First-principles data

1. Pb2NiWO6 (Fm-3m), +2% uniaxial strain along [001]: DFT-r2SCAN volume 12.6 Å3/atom
2. TiNb<sub>2</sub>Mo<sub>3</sub>Co<sub>7</sub> (R3m): MACE-MPA-0 (machine-learned potential) volume 13.1 Å3/atom
3. Mg2ZnO3 (P-3m1): DFT-PBEsol volume 9.5 Å3/atom
4. ordered W<sub>0.5</sub>Mo<sub>0.5</sub>Al<sub>5</sub> (P312), at 4 gigapascals: EAM (force field) volume 16.1 Å3/atom